DFT results

* MgY2Ni4Si3 (space group P-4m2), +1.5% biaxial strain in the (110) plane, other dimensions held: HSE06 density of states N(E) averaged over approximately EF ± 0.2 eV 0.401 states/eV per atom
* orthorhombic Hg₄Sr₂Ba (space group Immm, no. 71), -4.5% biaxial strain in the (001) plane: PBEsol density of states N(E) averaged over approximately EF ± 0.2 eV 0.668 states/eV per atom, strain energy Es 16.84 meV/atom, half-trace of the in-plane stress tensor (compression negative) -1.988 GPa
* monoclinic Pd₈Mg₆SbAs (space group P2/m, no. 10): r2SCAN theoretical band gap Eg 0.0 eV
* orthorhombic Hg₃CdTe₄ (space group Amm2, no. 38): MS1 formation energy from the elements -0.3 eV atom⁻¹